DFT results

compound; symmetry; case; functional; remark; result; experiment
CaZrFe4Si4; P4/mmm; neutral Si vacancy (4-fold site), 40-atom cell, from the pure elements; PBEsol; -; formation energy E_f 3.35 eV; -
SnGe4; Cm, monoclinic; neutral germanium vacancy defect (VGe) (site 6 of 8), Ge-rich environment, 30 atoms per supercell; HSE06; doubtful: it includes the strain energy of another functional's geometry; formation energy E_f 2.42 eV; -
In2GaAl3P6; P3m1; neutral Al vacancy (site 2 of 3), 36-atom cell, from the pure elements; PET-OMat-S (machine-learned potential); -; formation energy E_f 4.61 eV; -
ScYO4; Cm, monoclinic; dysprosium on the yttrium site (DyY), site fraction 1/4; DD-r²SCANH; -; "total magnetic moment per cell 5 μB; max. atomic spin moment m_s 4.891 μB"; -
Co2PuSi2; Fmmm, orthorhombic; neutral cobalt-on-plutonium antisite defect (CoPu), supercell size: 30 atoms, reference: pure elements; PET-OMat-S (machine-learned potential); -; formation energy E_f 3.47 eV; -
3R beta-CuCNS; -; selenium on the copper site (SeCu), site fraction 1/16; TASK; -; "calculated largest spacing between adjacent energy levels near the Fermi level 2.804 eV; calculated E_LUMO − E_HOMO 0.000 eV"; CuCNS (β, R3m): optical gap 3.6 eV (p-type, absorption edge at 345 nm, diffuse reflectance)
Zn4AgAu2 (0001) surface; R-3m, rhombohedral; 6.9 Å thick layer; HSE06; -; electronic density of states near the Fermi level (within about 0.2 eV) 0.305 states/eV per atom; -
Cu2GeS3; Imm2; Be substituting for Ge, 1 in 5; HSEsol; -; electronic density of states near the Fermi level (within about 0.4 eV) 0.162 states/eV per atom; -
Ag2SrSbAs (100) surface; P4/nmm, tetragonal; 9.2 Å thick layer; HSE06; -; workfunction 4.42 eV; -
MnPbMg2O6; R3, rhombohedral; antimony on the lead site (SbPb), site fraction 1/4; r²SCAN+rVV10; -; "total magnetic moment per cell 13 μB; max. atomic spin moment m_s 2.916 μB"; -
Al6GaAs7; I-4m2, tetragonal; neutral hydrogen in an interstitial position (H_i), 28-atom supercell; r²SCAN+rVV10; doubtful; calculated largest spacing between adjacent energy levels near the Fermi level 1.426 eV; -
K2SiP2; Ibam, orthorhombic; indium on the silicon site (InSi), site fraction 1/6; SCAN+rVV10; doubtful: it includes the strain energy of another functional's geometry; energy of substitution 1.32 eV; -